DFT results

Crystal, Case, Functional, Remark, Result
the reaction CCHCHC* → CHCHC* + C* on Mo(321), -, harmonic transition-state theory on r2SCAN+rVV10//rev-vdW-DF2, the same calculation in rev-vdW-DF2 missed its lab check on barriers, "log10 of the forward rate constant in s⁻¹ (200 °C) 4.4; log10 of the forward rate constant in s⁻¹ (300 °C) 5.9; log10 of the forward rate constant in s⁻¹ (400 °C) 6.9; log10 of the backward rate constant in s⁻¹ (300 °C, per site at unit coverages) 4.3"
B3-type Al0.83Sc0.17N with Lu at 2.08% cation-site occupancy, "stress-free, one quasi-random Al39Sc8LuN48 cell", HSE06 on r2SCAN+rVV10 geometries, not checked against measurements, energy relative to the wurtzite phase 80.4 meV per formula unit